Simulation summary

## CrV₂Cl₆ [P1̄]
r²SCAN+U+rVV10 results
nearest neighbours (Cr–Cl): 2.38 Å
nearest neighbours (V–Cl): 2.48 Å

## Li₃Cr₂ZrS₆ [C2/m]
r²SCAN results
nearest neighbours (Cr–S): 2.44 Å
nearest neighbours (Zr–S): 2.54 Å
nearest neighbours (Li–S): 2.57 Å

## ScZr₅ [Cmmm]
r²SCAN results
nearest neighbours (Zr–Zr): 3.19 Å
nearest neighbours (Sc–Zr): 3.20 Å

## Ba₂SbBr [C2/c]
r²SCAN+rVV10 results
nearest neighbours (Ba–Sb): 3.39 Å
nearest neighbours (Ba–Br): 3.48 Å

## K2Mn2(P2O7)F2 [Pbcn]
r²SCAN+U results
nearest neighbours (P–O): 1.51 Å
nearest neighbours (Mn–F): 2.07 Å
nearest neighbours (K–F): 2.54 Å

## Mn₅Si₄O₁₄ [P1̄]
r²SCAN+U results
nearest neighbours (Si–O): 1.60 Å
nearest neighbours (Mn–O): 1.87 Å

## Y₂AuZn₃Ga₄ [P4̄m2]
r²SCAN results
nearest neighbours (Zn–Ga): 2.38 Å
nearest neighbours (Au–Ga): 2.56 Å
nearest neighbours (Y–Ga): 3.15 Å

## Cs₂TlCaCl₅ [P4/mmm]
r²SCAN+rVV10 results
nearest neighbours (Ca–Cl): 2.61 Å
nearest neighbours (Tl–Cl): 3.11 Å
nearest neighbours (Cs–Cl): 3.34 Å